Simulation summary

* Ca2 La1 Mg1 N1 (P4/mmm, #123): r²SCAN+rVV10 cell volume per atom 26.0 Å^3/atom
* K2AgTaS4 (Fddd): r²SCAN+SOC r2SCAN E_g w/ SOC 2.73 eV
* Ag1 Ni2 Y5 (I4/mcm, #140): DFT-r2SCAN (remark: elastically unstable) C11 67.8 GPa, C12 70.6 GPa, C13 49.6 GPa, C33 75.7 GPa, C44 17.5 GPa, C66 9.8 GPa
* MnPd5Sn3 (P63/mcm): DFT-r2SCAN μ_0M_s 0.31 T, spin polarization at E_F -5 %
* Co1 Si2 Y2 (C2/m, #12): DFT-r2SCAN C46 4.3 GPa
* Pd1 Pu1 (Pnma, #62): DFT-r2SCAN minimum Pd–Pd interatomic distance 2.89 Å, Pu–Pd nearest-neighbor distance 3.01 Å
* Fe1 Na1 O3 (R-3, #148): DFT-HSE06 theoretical smallest direct gap 2.73 eV
* sarcopside-type Co3(PO4)2 (P2_1/c, #14): r²SCAN+U average Bader charge of Co 1.47 e, average Bader charge of P 3.86 e, average Bader charge of O -1.52 e
* Sn2H3CPO3Cl2 (P-1): r²SCAN+rVV10 electron m* (∥ b) 0.46 m_e, m_e* at 2° from the (100) plane normal 4.8 m_e, electron effective mass in a direction tilted 3 degrees from the perpendicular to the ab plane 27 m_e
* Ir1 La2 Pt1 (P-3m1, #164): DFT-r2SCAN CIELAB lightness L* 66, color coordinate a* -2, CIELAB b* -8, chroma C* 9
* K3 Na3 Nb8 O35 P5 (R32, #155): DFT-HSE06 theoretical smallest direct gap 0.39 eV
* CsCdScO3 (Cmcm): DFT-r2SCAN electron m* (∥ b) 0.40 m_e, electron effective mass along the a axis 0.46 m_e, electron effective mass along c 0.64 m_e